First-principles data

compound	symmetry	functional	net magnetization [μB/atom]
CoS2O6F2	P-3	r²SCAN+U+rVV10	0.27
V2CaO5	Pmmn	r²SCAN+U	0.00
Sr7Ru4O19	C2/m	r2SCAN	0.00
ZrMnRbF7	Cmcm	r²SCAN+U	0.00
LaCu7O12	Im-3	r2SCAN	0.00
Sc8Te3	C2/m	r2SCAN	0.02
MoCl3	P-31c	r²SCAN+U+rVV10	0.00
V2MnCs2O6Cl2	Cmm2	r²SCAN+U	0.00
MnRh3Ga2	P-3m1	r2SCAN	0.78
RuBaF6	R-3m	r2SCAN	0.00
V2Bi5O12	C2	r²SCAN+U	0.00
Ga2Mn3O8	C2/m	r²SCAN+U	0.00
FeS2O6	P-1	r²SCAN+U	0.00
MnKP	P4/nmm	r2SCAN	0.00
PaSb2	P4/nmm	r²SCAN+rVV10	0.00
spinel In2MnO4	-	r²SCAN+U	0.00